amorphous oxide with a metal composition of In:Ga:Zn = 5:1:6, O atom (bonded to 3 In and 1 Zn; 3.74 Å from the defect) at an O vacancy holding one H (charge +1; as H on metal; the missing O was bonded to 3 In; nearest metals In at 2.1 Å, In at 2.3 Å, In at 2.6 Å, In at 2.9 Å and In at 3.3 Å) by LAK on r2SCAN geometries (remark: such values missed their lab check; a learned potential made the glass; the sign means little, as η is near 1) -> ¹⁷O quadrupole coupling constant (C_Q) 1.85 MHz
BF3 adsorbed on hydroxylated monoclinic HfO2(-111), with 2.3 terminal OH, 2.3 bridging OH and 2.3 H2O per nm², coverage 0.76 per nm², intact by HSE06-D3//r2SCAN+rVV10 (remark: not checked against measurements; a bond of the surface opens) -> adsorption energy, defined as E(adsorbate/surface) − E(surface) − E(free adsorbate) -1.92 eV
ion-pair production in the gas phase (e + MoHF<sub>5</sub> → MoF<sub>5</sub>⁺ + H⁻ + e) by PBE0-D3(BJ)//ωB97X-D3(BJ) (remark: not checked against measurements) -> reaction threshold energy from thermochemistry at 0 K 10.56 eV
calcium-doped ZrO<sub>2</sub> in the polar Pca2_1 phase, Ca on 3.12% of cation sites with compensating V_O on 1.56% of O sites, uniform cation-plane-crossing switching path through Pbcm (oxygen crosses), (001) film, ε<sub>biax</sub> = -1%, one quasirandom Zr<sub>31</sub>CaO<sub>63</sub> cell by r2SCAN (remark: not checked against measurements) -> ferroelectric switching barrier 141.5 meV per formula unit, energy of the polarization-reversed state with respect to the starting state, for a fixed dopant arrangement -0.1 meV per formula unit, spontaneous polarization P<sub>s</sub> (half the switched charge along c) 65.5 μC cm⁻²
clean W(110), reaction Hf(MeCp)2Me(OMe) → C14H19HfO* + H* (by C-H scission; Hf(MeCp)2Me(OMe) = methoxo(methyl)bis(methylcyclopentadienyl)hafnium) at a full inhibitor layer of pyridine (bound by pyridine → C5H4N* + ½ H2; 4.7 per nm²), less one molecule per cell,, A = 1.48 nm², P = 10 Pa by transition-state theory on rev-vdW-DF2//r2SCAN+rVV10 (remark: not checked against measurements; a product has no bond to the surface, and might desorb; the reference layer relaxed to a lower form; with estimated vibrations) -> decadic logarithm of the reverse reaction rate constant, k in s⁻¹, at 250 °C 8.7
ordered Hf<sub>0.5</sub>Zr<sub>0.5</sub>O<sub>2</sub> in P-1, no. 2, Mg<sub>Zr</sub> defect, chemically ordered alloy by r2SCAN -> number of unpaired electrons (q = 0) 0.0, number of unpaired electrons (q = -1) 1, number of unpaired electrons (q = -2) 0.0
polar o-ZrO<sub>2</sub> co-doped on the cation sublattice with Al (6.25%) and W (3.12%), zero external stress, one Zr<sub>29</sub>Al<sub>2</sub>WO<sub>64</sub> SQS supercell, one domain, index 1 for the long axis and 3 for the polar axis, pointing along P relative to fluorite by r2SCAN (remark: not checked against measurements) -> C44 73 GPa, C55 43 GPa, C66 89 GPa
amorphous Al<sub>2</sub>O<sub>3</sub> with 7.2 OH/nm², Mo(CO)6 adsorbed on a full inhibitor layer of hexanethiol (bound by HexSH + OH* → C6H13S* + H2O; 4.5 per nm²), less one molecule per cell,, A = 1.11 nm², P = 10 Pa by transition-state theory on rev-vdW-DF2//r2SCAN+rVV10 (remark: not checked against measurements; one patch of a glass that a learned potential made; the slab has a lower form; with estimated vibrations) -> log10 of the equilibrium fractional coverage by the intact molecule at 250 °C, ignoring reactions -8.9
gas-phase oxidative addition Rh(EtCp)(CO) + HCl → RhH(EtCp)Cl(CO) by ωB97X-D3(BJ) -> entropy change of the reaction at 298 K and 1 bar -157.0 J/(mol K), zero-point energy correction to the reaction enthalpy 12.9 kJ/mol
gas-phase dissociation MgCl(OMe) → Mg(OMe) + Cl by CCSD(T)//ωB97X-D3(BJ) (remark: not checked against measurements) -> bond dissociation energy at 0 K 4.80 eV
AlN(10-10), with one NH2 on each top Al and one H on each top N, after adsorbing 2.2 HF per nm², lateral cell area of 0.93 nm² by HSE06//r2SCAN+rVV10 -> vacuum-referenced VBM of the slab's upper half -6.02 eV, conduction band edge of the slab's upper half on the absolute (vacuum) scale -0.90 eV
amorphous In2O3, O atom (bonded to 4 In at 2.09 to 2.31 Å) (the higher in coupling of 2 such), defect-free, quenched sample 3 by r2SCAN with semicore states (remark: such values missed their lab check; a learned potential made the glass) -> ¹⁷O quadrupole coupling constant (C_Q) 2.96 MHz
excess Cu atom in non-crystalline Y<sub>2</sub>Si<sub>2</sub>O<sub>7</sub>, in charge state +1, E<sub>F</sub> = (E<sub>VBM</sub> + E<sub>CBM</sub>)/2, averaged over the most favourable site per cell by r2SCAN (remark: not checked against measurements; a learned potential made the glass; the glass settled further in some cells) -> dissolution energy relative to bulk Cu 1.29 eV, formation energy with μ_Cu set to the energy of an isolated Cu atom -2.61 eV
vapor-phase elimination of atomic O from W(O)H2 to give WH2 by B2GP-PLYP-D3(BJ)//ωB97X-D3(BJ) (remark: not checked against measurements) -> bond dissociation energy at 0 K 7.83 eV
Al in Fm-3m, no. 225, Pd<sub>Al</sub> defect by r2SCAN -> Ω<sub>rel</sub> (supercell size: 216 sites) -3.8 Å3, shortest defect–Al distance 2.80 angstrom
amorphous InGaZnO4 of low density (5.53 g/cm³), O atom (bonded to 1 Ga and 2 Zn; 3.41 Å from the defect) at interstitial H (charge +1; as a hydroxyl; nearest metals Zn at 2.5 Å, Ga at 2.7 Å, In at 2.8 Å, Zn at 2.9 Å and Zn at 3.0 Å) by HSE06 on r2SCAN geometries (remark: such values missed their lab check; a learned potential made the glass; the sign means little, as η is near 1) -> ¹⁷O quadrupole coupling constant (C_Q) 5.34 MHz
clean Ru(0001), reaction SiMe3(NMe2) → C5H14NSi* + H* (by C-H scission; SiMe3(NMe2) = (dimethylamino)trimethylsilane), A = 1.01 nm², P = 10 Pa by transition-state theory on r2SCAN+rVV10 (remark: this method missed its lab check on sticking probabilities; assumes that the H is carried off) -> log10 of the site-normalised net rate (s⁻¹) at 150 °C, parallel reactions not considered 4.4, log10 of the site-normalised net rate (s⁻¹) at 250 °C, parallel reactions not considered 4.3, log10 of the site-normalised net rate (s⁻¹) at 350 °C, parallel reactions not considered 4.3, log10 of the site-normalised net rate (s⁻¹) at 450 °C, parallel reactions not considered 4.3
indium zinc oxide (amorphous, 1 In per 3 Zn), O atom (bonded to 1 In and 3 Zn; 3.07 Å from the defect) at an O vacancy holding one H (charge +1; as H on metal; the missing O was bonded to 1 In and 3 Zn; nearest metals Zn at 1.7 Å, In at 2.1 Å, Zn at 2.2 Å, Zn at 2.5 Å and Zn at 3.1 Å) by r2SCAN (remark: such values missed their lab check; a learned potential made the glass) -> ¹⁷O quadrupole coupling constant (C_Q) 1.87 MHz, EFG asymmetry parameter η 0.80
gas-phase reaction TeH(NCO) → Te + HNCO by r2SCAN-D4//PBE0-D3(BJ) (remark: not checked against measurements; spin-orbit coupling is treated only roughly) -> reaction enthalpy at 298 K 49.8 kJ/mol
reaction Ti(CH3CH(CH3)O)2N* + H* → Ti(CH3CH(CH3)O)N* + CH3CH(CH3)OH* on N/Ti-terminated TiN(100) by RPBE//rev-vdW-DF2 (remark: this method puts whole depositions too far uphill) -> ΔE<sub>rxn</sub> (species adsorbed separately) 1.46 eV
iPr-amd adsorbed on Al-terminated θ-CuAl2(001), iPr-amd: N,N'-diisopropylacetamidinate by r2SCAN+rVV10//rev-vdW-DF2 (remark: the same calculation in rev-vdW-DF2 missed its lab check) -> formation energy relative to CH<sub>4</sub>(g), NH<sub>3</sub>(g) and H<sub>2</sub>(g) 5.66 eV
amorphous In-Ga oxide (In:Ga = 1:1), In atom (bonded to 5 O; 3.84 Å from the defect) at an O vacancy (charge +2; the missing O was bonded to 1 In and 3 Ga; nearest metals In at 2.0 Å, Ga at 2.3 Å, Ga at 2.5 Å, Ga at 2.6 Å and Ga at 2.9 Å) by LAK on r2SCAN geometries (remark: such values missed their lab check, which had only other elements; a learned potential made the glass) -> ¹¹⁵In quadrupole coupling C_Q (eQV_zz/h) 261 MHz
CH<sub>3</sub>CH<sub>2</sub>CH<sub>3</sub>* → CH<sub>3</sub>CHCH<sub>3</sub>* + H* on Ni/Si-terminated NiSi(111) by RPBE//rev-vdW-DF2 (remark: the reactant is unbound in this method, so this means little) -> transition-state energy relative to the adsorbed reactant 1.36 eV
tetragonal (P42/nmc) HfO2 with Pb on 3.12% of the cation sites and compensating vacancies on 1.56% of the O sites, stress-free, one quasi-random Hf31PbO63 cell by r2SCAN (remark: not checked against measurements; the tetragonal cell is distorted, and is tetragonal only on average) -> shortest edge length of the pseudo-cubic unit cell 5.090 angstrom, intermediate pseudo-cubic cell parameter 5.100 angstrom, pseudocubic long-axis length 5.173 angstrom